[PBEsol] Si-doped layered hexagonal AlN with charge-compensating cation vacancies (Si on 6.25%, vacancies on 2.08% of cation sites), layers held flat, ε_xx = ε_yy = +1% referred to the wurtzite phase's (0001) plane, one SQS realization, Al44Si3N48 (remark: not checked against measurements): a lattice parameter = 3.135 Å, lattice constant c = 4.361 Å
[DD-RSH-CAM] ordered In0.125Al0.875N (space group Cm), Sc substituting for Al (Sc_Al), alloy with ordered site occupancy, 2a crystallographic site with 4 adjacent nitrogen atoms, 1.91 Å away on average: d_NN(Sc–N) at q = +1 = 2.04 Å, off-center displacement of Sc (charge state +1) = 0.06 Å, d_NN(Sc–N) at q = 0 = 2.04 Å, off-center displacement of Sc (charge state 0) = 0.03 Å
[a mean-field microkinetic model on r2SCAN+rVV10//rev-vdW-DF2 (worse than guessing on published processes)] Ru(acac)2(CO)2/CH3OH thermal ALD process for Ru on Ru(10-11), doses: 10 Pa for 2 s then 100 Pa for 10 s, with 5 s purges, acac: acetylacetonate (remark: this model missed its lab check; the precursor already loosens a ligand as it lands; the model has no sink for the precursor's carbon, so any that stays limits growth; no growth of Ru, with solid C favoured; that may be false, as this functional puts deposition too far uphill): net number of Ru atoms deposited per unit area per cycle at 100 °C = 0.00 atoms/nm², net number of Ru atoms deposited per unit area per cycle at 200 °C = 0.00 atoms/nm², net number of Ru atoms deposited per unit area per cycle at 300 °C = 0.00 atoms/nm², net number of Ru atoms deposited per unit area per cycle at 400 °C = 0.00 atoms/nm²
[ωB97M-V on a saddle from the learned potential OrbMol-v2] gas-phase ligand exchange Ir(Me-amd)(CO)2 + Al(CH3)3 → Ir(CH3)(CO)2 + Al(Me-amd)(CH3)2, Me-amd: N,N'-dimethylacetamidinate (remark: not checked against measurements; DFT didn't confirm this saddle): saddle-point electronic energy relative to the reactant asymptote on the singlet PES (step 2 of 2) = -145.5 kJ mol⁻¹
[r2SCAN molecular dynamics] H-terminated Si(110) (initially one H per surface Si) with 9.6 H atoms per nm² replaced by F, recoil ejection of F from the surface, PKA: F with 1 F–Si bond to the surface, depth from topmost atom: 0.05 Å, E_PKA = 7.238 eV, direction: outward normal, cell: 1.25 nm², temperature: 0 K, one trajectory: outward normal displacement of F at t = 6.52 fs = 0.54 Å, outward normal displacement of F at t = 14.16 fs = 1.06 Å, outward normal displacement of F at t = 23.58 fs = 1.58 Å, outward normal displacement of F at t = 35.4 fs = 2.07 Å, outward normal displacement of F at t = 49.9 fs = 2.54 Å, outward normal displacement of F at t = 70.04 fs = 3.06 Å
[HSE06 ΔSCF on r2SCAN+rVV10 geometries] hydroxylated anatase TiO2(001), with 4.7 terminal OH per nm², C atom (bonded to 3 H and N; one of 4 alike) of intact adsorbed SiMe2(NMe2)2, coverage 0.78 per nm² (remark: its lab check passed, but had no case like this; the real surface's full reconstruction is left out; at best metastable, as a reacted form is lower): C 1s binding energy (referenced to the vacuum level of the adsorbate-free surface, calibrated to one measured line) = 290.57 eV
[r2SCAN+rVV10] amorphous SiOCN with 11% H (modelled as Si40O40N18C10H14), reaction Si-C + HBr → Si-Br + H-C of one molecule with one Si-C bond, at one 1.88 Å bond picked as typical, with the attacked Si bonded to 2 O, 1 N and 1 C, and the leaving C to 2 H and 2 Si at angles of 106°, 106° and 129° to the bond, in the product (remark: the glass is a bond-switching model): Bader charge on the attacked Si atom = 3.04 e, net Bader charge on the departing C = -0.74 e, Bader charge on the Br atom of the molecule = -0.66 e, Bader charge of the transferred hydrogen = -0.09 e
[r2SCAN+rVV10] amorphous Ta3N5, reaction Ta-N + HCl → Ta-Cl + H-N of one molecule with one Ta-N bond, at one 1.92 Å bond picked for a low transition state, with the attacked Ta bonded to 5 N, and the leaving N to 3 Ta at angles of 104° and 141° to the bond (remark: a learned potential made the glass; other bonds change too; the molecule falls apart with no barrier; the attacked bond doesn't fully break): zero-point energy correction to the reaction energy (relative to the free gas and the empty glass) = 0.16 eV